Calculated properties

HfPd5 (Cmmm)
functional: rev-vdW-DF2
formation energy: -0.64 eV/atom

calcium zinc oxide (CaZnO<sub>2</sub>) (Pnma, No. 62)
functional: LDA
remark: doubtful: it includes the strain energy of another functional's geometry
formation energy: -2.52 eV/atom

Cs3AuI2 (I4/mmm)
functional: r²SCAN-L
formation energy: -1.35 eV/atom

LaPt2Zn3 (P6/mmm)
functional: r²SCAN
formation energy: -0.77 eV/atom

BaAgGe (P-6m2)
functional: PET-OMat-S (machine-learned potential)
formation energy: -0.40 eV/atom

potassium copper iodide (KCuI<sub>2</sub>) (I-42d, No. 122)
functional: HSE06
formation energy: -1.01 eV/atom

magnesium silver antimonide (Mg<sub>2</sub>AgSb) (Fm-3m, No. 225)
functional: r²SCAN
formation energy: -0.11 eV/atom

Br<sub>3</sub>FH<sub>2</sub>I<sub>3</sub>Sc<sub>3</sub> (Cm, No. 8)
functional: r²SCAN+D3(BJ)
formation energy: -1.85 eV/atom

hafnium carbide (Hf<sub>2</sub>C) (P-31m, No. 162)
functional: r²SCAN+SOC
formation energy: -0.67 eV/atom

lithium cobalt gallium sulfide (LiCo<sub>2</sub>GaS<sub>4</sub>) (I-42m, No. 121)
functional: HSE06
formation energy: -1.06 eV/atom

strontium calcium fluoride (SrCaF<sub>4</sub>) (P4/mmm, No. 123)
functional: PBEsol
formation energy: -3.95 eV/atom

Al<sub>2</sub>AsGa<sub>2</sub>Sb<sub>3</sub> (P3m1, No. 156)
functional: SCAN+rVV10
remark: doubtful: it includes the strain energy of another functional's geometry
formation energy: -0.17 eV/atom

Zr5In (Cmmm)
functional: r²SCAN+SOC
formation energy: -0.18 eV/atom

WRuCo2 (I-4m2)
functional: PBEsol
formation energy: 0.02 eV/atom

WAg<sub>2</sub>Ni intermetallic (Pmmm, No. 47)
functional: PET-OMat-S (machine-learned potential)
formation energy: 0.58 eV/atom

Pt4S5Te3 (P3m1)
functional: HSE06
remark: doubtful: it includes the strain energy of another functional's geometry
formation energy: -0.37 eV/atom